Formula & Case & Theory & Remark & Arrhenius activation energy E$_{a}$ with the adsorbed state as initial state, T = 250 °C [eV] & log10 of the first-order rate constant for reaction of the adsorbed species, in s⁻¹, at 250 °C & log10 of the backward rate constant (s⁻¹) at 250 °C & log10 of the reaction probability per surface collision at 250 °C \\
\hline
amorphous HfO$_{2}$ with 6.7 OH per 100 Å² of surface & reaction O-H* + Hf(NMe2)4 → O-Hf(NMe2)3* + HNMe2 (Hf(NMe2)4 = tetrakis(dimethylamido)hafnium) at a full inhibitor layer of pyrrole (bound by pyrrole + OH* → C4H4N* + H2O; 3.3 per nm²), less one molecule per cell,, A = 1.19 nm², P = 10 Pa & transition-state theory on optB88-vdW//r2SCAN+rVV10 & not checked against measurements; one patch of a glass that a learned potential made; the top may be a constrained point on the way into the layer; with estimated vibrations & 0.26 & 6.4 & 1.6 & -0.4 \\